First-principles data

Cd4BeTe5 (Imm2), temperature: 300 / r2SCAN+rVV10 / lattice thermal conductivity along the most conductive direction at 300 K (BTE, r2SCAN) 3.67 W m⁻¹ K⁻¹ / isotopically pure average lattice thermal conductivity at 300 K (r2SCAN, BTE) 3.26 W m⁻¹ K⁻¹ / four-phonon (4ph) share of scattering among the phonons responsible for heat transport at 300 K from the Peierls–Boltzmann equation in r2SCAN 23.4 % / phonon mean free path at 50% cumulative lattice thermal conductivity at 300 K (BTE, r2SCAN) 139.7 nm / BTE-calculated LTC along the a axis at 300 K using r2SCAN 3.67 W m⁻¹ K⁻¹ / component of the lattice thermal conductivity tensor along b at 300 K (DFT-r2SCAN, BTE) 2.85 W m⁻¹ K⁻¹
trigonal Zn2TeSe (P3m1) / r2SCAN+rVV10 / lattice thermal conductivity along the most conductive direction at 300 K (BTE, r2SCAN) 11.68 W m⁻¹ K⁻¹
trigonal Ag2InGaO4 (P-3m1) / DFT-r2SCAN / lattice thermal conductivity along the most conductive direction at 300 K (BTE, r2SCAN) 17.68 W m⁻¹ K⁻¹
orthorhombic RaTa8O14 (Pbam) / DFT-r2SCAN / lattice thermal conductivity along the most conductive direction at 300 K (BTE, r2SCAN) 10.87 W m⁻¹ K⁻¹
chalcopyrite BeSiAs2 / r2SCAN+rVV10 / lattice thermal conductivity along the most conductive direction at 300 K (BTE, r2SCAN) 129.57 W m⁻¹ K⁻¹
monoclinic CsAgZrTe3 (P21/m) / r2SCAN+rVV10 / lattice thermal conductivity along the most conductive direction at 300 K (BTE, r2SCAN) 1.54 W m⁻¹ K⁻¹
tetragonal MgBeSn2As4 (I-4) / r2SCAN+rVV10 / lattice thermal conductivity along the most conductive direction at 300 K (BTE, r2SCAN) 16.42 W m⁻¹ K⁻¹
wurtzite GaAs (P63mc) / DFT-r2SCAN / lattice thermal conductivity along the most conductive direction at 300 K (BTE, r2SCAN) 38.52 W m⁻¹ K⁻¹
orthorhombic Mg2CdTe3 (Imm2), temperature: 300 / r2SCAN+rVV10 / lattice thermal conductivity along the most conductive direction at 300 K (BTE, r2SCAN) 6.24 W m⁻¹ K⁻¹ / isotopically pure average lattice thermal conductivity at 300 K (r2SCAN, BTE) 5.54 W m⁻¹ K⁻¹ / four-phonon (4ph) share of scattering among the phonons responsible for heat transport at 300 K from the Peierls–Boltzmann equation in r2SCAN 18.9 % / phonon mean free path at 50% cumulative lattice thermal conductivity at 300 K (BTE, r2SCAN) 141.0 nm / BTE-calculated LTC along the a axis at 300 K using r2SCAN 6.24 W m⁻¹ K⁻¹ / component of the lattice thermal conductivity tensor along b at 300 K (DFT-r2SCAN, BTE) 4.90 W m⁻¹ K⁻¹
orthorhombic Mg3ZnS4 (Pmn21), temperature: 300 / DFT-r2SCAN / lattice thermal conductivity along the most conductive direction at 300 K (BTE, r2SCAN) 14.45 W m⁻¹ K⁻¹ / isotopically pure average lattice thermal conductivity at 300 K (r2SCAN, BTE) 14.51 W m⁻¹ K⁻¹ / four-phonon (4ph) share of scattering among the phonons responsible for heat transport at 300 K from the Peierls–Boltzmann equation in r2SCAN 9.3 % / phonon mean free path at 50% cumulative lattice thermal conductivity at 300 K (BTE, r2SCAN) 95.7 nm / BTE-calculated LTC along the a axis at 300 K using r2SCAN 14.30 W m⁻¹ K⁻¹ / component of the lattice thermal conductivity tensor along b at 300 K (DFT-r2SCAN, BTE) 12.83 W m⁻¹ K⁻¹
orthorhombic CdVO3Cl (Pnma) / DFT-r2SCAN / lattice thermal conductivity along the most conductive direction at 300 K (BTE, r2SCAN) 3.49 W m⁻¹ K⁻¹
orthorhombic Cu2HgSiTe2Se2 (Fmm2), temperature: 300 / r2SCAN+rVV10 / lattice thermal conductivity along the most conductive direction at 300 K (BTE, r2SCAN) 1.05 W m⁻¹ K⁻¹ / isotopically pure average lattice thermal conductivity at 300 K (r2SCAN, BTE) 0.97 W m⁻¹ K⁻¹ / four-phonon (4ph) share of scattering among the phonons responsible for heat transport at 300 K from the Peierls–Boltzmann equation in r2SCAN 34.0 % / phonon mean free path at 50% cumulative lattice thermal conductivity at 300 K (BTE, r2SCAN) 8.0 nm / BTE-calculated LTC along the a axis at 300 K using r2SCAN 1.02 W m⁻¹ K⁻¹ / component of the lattice thermal conductivity tensor along b at 300 K (DFT-r2SCAN, BTE) 1.05 W m⁻¹ K⁻¹
tetragonal CsZn4P3 (P4/mmm) / r2SCAN+rVV10 / lattice thermal conductivity along the most conductive direction at 300 K (BTE, r2SCAN) 3.01 W m⁻¹ K⁻¹
monoclinic Cu2SiTe3 (Cc) / DFT-r2SCAN / lattice thermal conductivity along the most conductive direction at 300 K (BTE, r2SCAN) 6.49 W m⁻¹ K⁻¹
tetragonal In2GeS (I-42d) / DFT-r2SCAN / lattice thermal conductivity along the most conductive direction at 300 K (BTE, r2SCAN) 8.16 W m⁻¹ K⁻¹
4H-SnS2 (P63mc) / r2SCAN+rVV10 / lattice thermal conductivity along the most conductive direction at 300 K (BTE, r2SCAN) 15.90 W m⁻¹ K⁻¹
monoclinic TiSn9O20 (C2/m) / DFT-r2SCAN / lattice thermal conductivity along the most conductive direction at 300 K (BTE, r2SCAN) 28.06 W m⁻¹ K⁻¹
monoclinic Ge2SeS (P21/m) / r2SCAN+rVV10 / lattice thermal conductivity along the most conductive direction at 300 K (BTE, r2SCAN) 8.35 W m⁻¹ K⁻¹
orthorhombic SiTeS (Pbcm), temperature: 300 / r2SCAN+rVV10 / lattice thermal conductivity along the most conductive direction at 300 K (BTE, r2SCAN) 7.72 W m⁻¹ K⁻¹ / isotopically pure average lattice thermal conductivity at 300 K (r2SCAN, BTE) 3.07 W m⁻¹ K⁻¹ / four-phonon (4ph) share of scattering among the phonons responsible for heat transport at 300 K from the Peierls–Boltzmann equation in r2SCAN 23.0 % / phonon mean free path at 50% cumulative lattice thermal conductivity at 300 K (BTE, r2SCAN) 16.3 nm / BTE-calculated LTC along the a axis at 300 K using r2SCAN 0.61 W m⁻¹ K⁻¹ / component of the lattice thermal conductivity tensor along b at 300 K (DFT-r2SCAN, BTE) 0.65 W m⁻¹ K⁻¹
rhombohedral Ca2NCl (R-3m) / DFT-r2SCAN / lattice thermal conductivity along the most conductive direction at 300 K (BTE, r2SCAN) 9.01 W m⁻¹ K⁻¹
tetragonal Al2BiAs (I-42d) / r2SCAN+rVV10 / lattice thermal conductivity along the most conductive direction at 300 K (BTE, r2SCAN) 20.43 W m⁻¹ K⁻¹
rhombohedral LuBiO3 (R3c) / DFT-r2SCAN / lattice thermal conductivity along the most conductive direction at 300 K (BTE, r2SCAN) 3.50 W m⁻¹ K⁻¹
pyrite-type CdSe2 / DFT-r2SCAN / lattice thermal conductivity along the most conductive direction at 300 K (BTE, r2SCAN) 1.55 W m⁻¹ K⁻¹
chalcopyrite CuAlSe2 (I-42d) / DFT-r2SCAN / lattice thermal conductivity along the most conductive direction at 300 K (BTE, r2SCAN) 6.04 W m⁻¹ K⁻¹ / isotopically pure average lattice thermal conductivity at 300 K (r2SCAN, BTE) 5.77 W m⁻¹ K⁻¹ / four-phonon (4ph) share of scattering among the phonons responsible for heat transport at 300 K from the Peierls–Boltzmann equation in r2SCAN 14.6 % / phonon mean free path at 50% cumulative lattice thermal conductivity at 300 K (BTE, r2SCAN) 144.3 nm / BTE-calculated LTC along the a axis at 300 K using r2SCAN 5.56 W m⁻¹ K⁻¹ / component of the lattice thermal conductivity tensor along b at 300 K (DFT-r2SCAN, BTE) 5.56 W m⁻¹ K⁻¹